Computed values

zincblende Si₀.₅Sn₀.₅ by rev-vdW-DF2 (remark: doubtful) => electron band mass 0.03 m_0